Crystal, Symmetry, System, Functional, Remark, Result
KCaAs, P4/nmm, -, DFT (PBEsol), -, E_f -0.84 eV/atom
Zr₃O₂ (101̄1) surface, "R3̄c, #167", 9.2 Å thick, HSE06 hybrid DFT, -, computed VBM–CBM gap 0.00 eV
TiO2, -, "(001) film, about 7 Å thick, with Ta for the outermost Ti", DFT-LDA, -, ionization potential (IP) 4.02 eV
Sc₂Pd₂Ge, "C2/c, #15", -, PET-OMat-S (machine-learned potential), -, E_f -0.88 eV/atom
NaLiZnO₂, "C2/m, #12", -, DFT (PBEsol), -, lowest ω_opt(Γ) (< 0 if imaginary) 76.06 cm^-1
TaNbWMo (110) surface, "F4̄3m, #216", 9.1 Å thick, r2SCAN meta-GGA, -, average distance from each atom to its closest neighbor 2.736 Å; geometric slab thickness excluding atomic radii 6.756 Å; shortest interatomic distance 2.733 Å
KLiHgF₆, "P312, #149", "neutral K interstitial, supercell size: 27 atoms, reference: pure elements", PET-OMAD-S (machine-learned potential), -, formation enthalpy -5.09 eV
Ca₄Mg₃H₁₄, "P31m, #157", "neutral Mg-on-Ca antisite defect (site 2 of 2), supercell size: 63 atoms, reference: pure elements", MACE-MPA-0 (machine-learned potential), -, formation enthalpy 1.65 eV
TaVSi₂P₂, "P4mm, #99", -, HSE06 hybrid DFT, -, density of electronic states g(E) within roughly 0.4 eV on either side of the Fermi level 0.160 states/eV per atom
Cs₂AlH₅, "P4/mmm, #123", -, SevenNet-l3i5 (machine-learned potential), -, bulk modulus B0 17 GPa
MgY₄Te₅, "I4/m, #87", "neutral B interstitial, supercell size: 30 atoms, reference: pure elements", HSE06 hybrid DFT, doubtful: it includes the strain energy of another functional's geometry, formation enthalpy 1.06 eV
CaAuP, "P6₃/mmc, #194", -, DFT (PBEsol), -, computed VBM–CBM gap 0.00 eV
ScHCl, "R3̄m, #166", "neutral Cl interstitial, 24 atoms/cell", optB88-vdW, -, density of electronic states g(E) within roughly 0.4 eV on either side of the Fermi level 0.340 states/eV per atom
Fr₂NaTlCl₆, "Fm3̄m, #225", "substitutional Li on the Na site, site fraction 1/4", DFT (PBEsol), -, energy of substitution 0.11 eV
CsICl₆, "R3̄m, #166", -, DFT-LDA, doubtful, average electron effective mass 0.49 m_0
ullmannite-type IrBiSe, -, "substitutional Te on the Bi site, site fraction 1/8", DFT (PBEsol), doubtful, energy of substitution 0.01 eV
Ba₂Nb₅O₉, "P4/mmm, #123", "substitutional Ta on the Ba site, site fraction 1/4", r2SCAN meta-GGA, -, density of electronic states g(E) within roughly 0.4 eV on either side of the Fermi level 0.183 states/eV per atom
ZnBi₂F₁₂, "P1̄, #2", "2D slab, 1-layer slab", DFT-LDA, doubtful: it includes the strain energy of another functional's geometry, E_f -1.89 eV/atom
Ti2Nb2C3, C2/m, -, HSE06 hybrid DFT, doubtful: it includes the strain energy of another functional's geometry, E_f -0.87 eV/atom
Nb4NiP, P4/mcc, -, PBEsol+DMFT, -, largest screened d-shell local moment in the paramagnetic phase 0.090 μB; largest instantaneous d-shell magnetic moment 1.740 μB
Bi₃Te₄, "R3̄m, #166", "2D slab, 2-layer slab", r2SCAN+D3(BJ), -, average distance from each atom to its closest neighbor 3.102 Å; vertical distance between the top and bottom atoms 24.09 Å; mean interlayer distance 13.37 Å
Y₈CP₃Se₃, "R3̄m, #166", "neutral C interstitial, 30 atoms/cell", r2SCAN meta-GGA, -, maximum host-atom displacement Δr_max 0.664 Å
Ga₃NAs₂, "C222₁, #20", "substitutional In on the Ga site (next to 2 N), site fraction 1/12", HSE06 hybrid DFT, -, computed largest eigenvalue gap in the neighborhood of the Fermi level 0.910 eV; computed energy separation between the highest filled and lowest empty states 0.910 eV
AgGa₂Se₄, "P4̄2m, #111", "substitutional Li on the Ag site, site fraction 1/4", HSE06 hybrid DFT, -, energy of substitution -1.61 eV
Hf₂Zr₂S₅Te₃, -, "substitutional As on the S site (site 3 of 5) in a sheet, site fraction 1/15", DFT (PBEsol), doubtful, energy of substitution 2.31 eV
Pb₂Ge₅Se₅Te₂, "Imm2, #44", -, LAK, doubtful: it includes the strain energy of another functional's geometry, E_f -0.15 eV/atom
RbKPtTe₂, "Imm2, #44", -, DFT (PBEsol), -, Debye temperature ΘD from the average sound velocity 137.4 K
Mg₂MnI₆, "P3̄1m, #162", -, DFT (PBEsol), -, maximum local spin moment 4.321 μB
uranium nitride chloride (100) surface, "P4/nmm, #129", 3.8 Å thick, HSE06 hybrid DFT, doubtful: it includes the strain energy of another functional's geometry, surface energy per unit area 0.27 J m⁻²
SnInSbTe₄, "R3m, #160", "2D slab, 2-layer slab", rev-vdW-DF2, doubtful, conduction band minimum below the vacuum level 5.28 eV
MoSi₅C₆, "P3m1, #156", "substitutional Sb on the Si site (site 4 of 5), site fraction 1/20", HSE06 hybrid DFT, -, density of electronic states g(E) within roughly 0.4 eV on either side of the Fermi level 0.138 states/eV per atom
ZrNb2C2, -, "(100) film, about 10 Å thick (on the ordered crystal's own axes)", DFT (PBEsol), -, E_vac − EF 3.51 eV